Calculated properties

compound; symmetry; case; theory; result
Ti6C5O; C2/m; (010) surface, 4.5 Å film; HSE06; density of states N(E) averaged over approximately EF ± 0.2 eV 0.369 states/eV per atom
hexagonal Ir₃Ni; P6̄m2, #187; -; MS-B86bl; "density of states N(E) averaged over approximately EF ± 0.2 eV 1.338 states/eV per atom; Fermi-surface average of vF 3.425 10⁵ m/s"
Zr₃NbBi; -; (001)-oriented film, about 11 Å thick (on the ordered crystal's own axes), with As for the outermost Bi; HSE06; density of states N(E) averaged over approximately EF ± 0.2 eV 0.730 states/eV per atom
Hf3Rh2NiGa3; P-62m; -; r²SCAN; density of states N(E) averaged over approximately EF ± 0.2 eV 0.476 states/eV per atom
orthorhombic La₂AgCu; Pmn2₁, #31; (100) slab, 7.0 Å film; HISS+SOC; density of states N(E) averaged over approximately EF ± 0.2 eV 0.762 states/eV per atom
half-Heusler MgPdSb; F-43m; (110) surface, 11.1 Å film; r2SCAN+SOC; density of states N(E) averaged over approximately EF ± 0.2 eV 0.373 states/eV per atom
trigonal Mg₆PtAg₂; P3̄m1, #164; (101̄1) slab, 14.7 Å film; HSE12s; density of states N(E) averaged over approximately EF ± 0.2 eV 0.355 states/eV per atom
monoclinic Sr₄Mg₃Zn₂; C2/m, #12; (110) slab, 12.8 Å film; HSE06; density of states N(E) averaged over approximately EF ± 0.2 eV 0.752 states/eV per atom
cubic Co₂ZnSi; Fm3̄m, #225; (110) slab, 5.9 Å film; vdW-DF3-opt2; density of states N(E) averaged over approximately EF ± 0.2 eV 0.872 states/eV per atom
orthorhombic Sc₂Ag₂Al; Cmmm, #65; (100) slab, 8.8 Å film; r²SCAN; density of states N(E) averaged over approximately EF ± 0.2 eV 0.866 states/eV per atom
tetragonal Zr₂AgAl; I4/mmm, #139; (100) slab, 6.4 Å film; PBEsol; density of states N(E) averaged over approximately EF ± 0.2 eV 1.009 states/eV per atom
tetragonal Zr₅Ti₄Ir₄; I4/m, #87; (101) slab, 7.9 Å film; HSE06; density of states N(E) averaged over approximately EF ± 0.2 eV 0.598 states/eV per atom